First-principles data

compound & case & theory & remark & avg. bond length (stretching bonds) [Å] \\
\hline
adsorbate-free Si(001)-(2x1) & band of the symmetric Si-H stretch of SiH3 bonded to Ge (one mode per cell) at the reacting site after the step SiH4(g) → SiH3* + H* (at neighbouring atoms of two dimers in one row (bare Si and bare Ge)), 2.4 nm² cell & PBEsol & the product may have lower forms & 1.498 \\
alpha-cristobalite SiO$_2$ (101) surface carrying 4.9 × 10¹⁴ single silanols/cm² & band of the O-H stretch of weakly hydrogen-bonded OH bonded to Si (the lower in wavenumber of 2 such; one mode per cell) at the reacting site before the step O-MoCl4* + H2O → O-MoCl3(OH)* + HCl (earlier: MoCl5 binds at O-H and loses Cl as HCl), 1.6 nm² cell & PBEsol & - & 0.985 \\